First-principles data

crystal, symmetry, functional, result
Pt2PdEu, R-3m, DFT (r2SCAN), shear modulus G 57 GPa; E-modulus 153 GPa
AlMg2LiF8, Cmm2, "G0W0 from r2SCAN, before the exciton", calculated G0W0 band gap without excitonic effects 12.75 eV
sodium metagermanate, Cmc21, r2SCANh, calculated bandgap 4.7 eV
Al2CuPN4, I-42m, r2SCANh, magnetic moment per atom 0.0 Bohr magnetons per atom